First-principles data

GFN1-xTB (tight binding) predicts that trigonal Al3 As2 P1 (space group P3m1) has an average volume per atom of 21.5 Å^3/atom.
MACE-MPA-0 (machine-learned potential) predicts that rhombohedral Bi1 La6 O12 (space group R-3) has an average volume per atom of 16.7 Å^3/atom.
HSE06 predicts that tetragonal P1 Pt5 Ti1 (space group P4/mmm) has an average volume per atom of 15.0 Å^3/atom.
PBEsol predicts that Mg4Pd6SbAs (space group C2/m) has an average volume per atom of 15.9 Å^3/atom.
r2SCAN-L predicts that cubic Ag2 Ca1 In1 (space group Fm-3m) (at 1.5 GPa) has an average volume per atom of 21.3 Å^3/atom.
PBEsol gives rhombohedral Hg1 Li4 P2 (space group R-3m) an average volume per atom of 18.6 Å^3/atom.
PBEsol+U predicts that Mg2NiO3 (space group Immm) (-1% uniaxial strain along [100]) has an average volume per atom of 9.0 Å^3/atom.
LDA gives orthorhombic Nb3 Ti1 (space group Immm) an average volume per atom of 16.7 Å^3/atom.